Calculated properties

Task: estimate the CCSD(T)//ωB97X-D3(BJ) result for the gas-phase dissociative electron attachment e⁻ + n-Si4H10 → Si2H5⁻ + Si2H5 (parent molecule: tetrasilane) (remark: not checked against measurements).
Answer: Eth (thermochemical, 0 K) 1.34 eV

Q: What does CCSD(T)//ωB97X-D3(BJ) give for the gas-phase DEA reaction IrBr(CO) + e⁻ → Ir(CO) + Br⁻ (remark: not checked against measurements)?
A: The Eth (thermochemical, 0 K) is -0.50 eV.